DFT results

Formula, Symmetry, Functional, Remark, Result
Fm-3m Rh(110) on F-43m ZnS(110), -, r²SCAN+rVV10 with HSE06 band edges, this method failed a lab check: a barrier's change between two metals on one substrate, electron barrier 1.54 eV; hole barrier 1.87 eV
P6_3/mmc Hf (10-10) deposited on Fm-3m BaS (100), -, r²SCAN+rVV10, -, shortest distance across 2.68 Å; interface dipole 1.93 eV
Ca2Au2Pb, P4/mbm, r2SCAN, -, energy of formation -0.77 eV/atom
P6_3/mmc BN (0001) deposited on C2/c BiVO4 (110), -, r²SCAN+rVV10, -, work of separation 0.337 J/m²; shortest distance across 2.78 Å; interface dipole -0.134 eV
Immm V3B4 (112) deposited on P-62m CaAgAs (10-10), -, r²SCAN+rVV10, this method failed a lab check: work of separation, work of separation 2.56 J/m²
"Pm-3m ScAl3(110) on P63/mmc Ru(10-10), fit 4", -, r²SCAN+rVV10, -, work of separation 3.94 J/m²; shortest distance across 2.42 Å; contact potential -1.27 eV
I4/mmm TiAl3 (101)/P6_3mc CdSe (11-20) Schottky contact, -, r²SCAN+rVV10 with HSE06 band edges, this method failed a lab check: a barrier's change between two metals on one substrate, electron barrier -0.185 eV; hole barrier 1.64 eV
1L WSi2N4 contacted by Nb (100), -, r²SCAN+rVV10 with HSE06 band edges, "the sheet didn't stay whole; this method failed a lab check: a barrier's change between two contacts, against spectra", electron barrier 0.806 eV; hole barrier 1.89 eV